Simulation summary

Within r2SCAN meta-GGA, ordered Sc0.5Al0.5N (space group Pmc2_1, orthorhombic) (remark: signs depend on the cell's orientation) is found to have a SHG coefficient d31 of 6.59 pm/V, a SHG coefficient d32 of 5.28 pm/V and a SHG coefficient d33 of -4.10 pm/V.

gallium telluride (space group R3m, rhombohedral) was studied in r2SCAN meta-GGA (remark: signs depend on the cell's orientation), where its SHG coefficient d22 equals 54.8 pm/V, its SHG coefficient d33 equals -13.5 pm/V and its SHG coefficient d31 equals -5.17 pm/V.

Within r2SCAN meta-GGA, SeS2 (space group C2) (remark: signs depend on the cell's orientation) is found to have a SHG coefficient d22 of -95.6 pm/V, a SHG coefficient d16 of 44.2 pm/V, a SHG coefficient d23 of -15.1 pm/V and a SHG coefficient d14 of -2.67 pm/V.

boron carbide (space group Cm, monoclinic) was studied in r2SCAN meta-GGA (remark: signs depend on the cell's orientation), where its SHG coefficient d33 equals -2.55 pm/V, its SHG coefficient d11 equals -1.68 pm/V, its SHG coefficient d13 equals 0.44 pm/V, its SHG coefficient d32 equals -0.25 pm/V, its SHG coefficient d12 equals 0.24 pm/V and its SHG coefficient d31 equals -0.20 pm/V.